Crystal, Space group, System, Functional, Remark, Result
Ti5AlC2, P-6m2, -, HSE06 hybrid DFT, doubtful: it includes the strain energy of another functional's geometry, formation energy -0.7 eV/atom
CsBrF2, P63/mmc, -, r2SCAN meta-GGA, -, computed smallest direct gap 3.689 eV
L12 PtNi3, Pm-3m, -1% biaxial strain in the (110) plane, r2SCAN meta-GGA, -, "density of states within about 0.2 eV of the Fermi level 1.174 states/eV per atom; mean Fermi velocity 3.048 10⁵ m/s; spin polarisation near the Fermi level -73.84 %; largest spin moment on one atom 0.874 μB; energy relative to the unstrained cell 2.460 meV/atom; mean in-plane stress, positive in tension -3.948 GPa"
Cu2HfSTe2, C2/m, -, DFT (PBEsol), doubtful: the gap is so narrow that the bands may be inverted, hole mass (harmonic mean over directions) 0.250 m_e
Ca2AsI, R-3m, -, DFT-LDA, -, shear modulus (Hill average) 23.76 GPa; Young's modulus (Hill average) 59.02 GPa; elastic constant C11 76.80 GPa; elastic constant C12 22.42 GPa; elastic constant C13 22.56 GPa
HgSbP, Cm, uniaxial strain ε = -0.8% along [010], r²SCAN+D3(BJ), -, volume 28 Å³/atom
ScHf5, P-62m, -, OFR2, -, computed band gap 0.0 eV
lithium niobite, P63/mmc, (10-10) plane strained biaxially by -1%, HSE06 hybrid DFT, -, computed band gap 2.4 eV